DFT results

r2SCAN predicts that Ti at the Σ9 (221)[1-10] symmetric tilt grain boundary in bcc Mo (substituting on the most open Mo site, one solute atom per 0.89 nm²) (remark: this method missed its lab check) has an impurity segregation energy with respect to the substitutional position in bulk Mo (negative = attractive) of -0.29 eV.